Computed values

formula & space group & case & method & surface energy [J/m^2] \\
\hline
ordered In$_{0.8}$Al$_{0.2}$As (100) surface & I$\bar{4}$m2, No. 119 & 6.4 Å film & PET-OMat-S+D3(BJ) (machine-learned potential) & 0.73 \\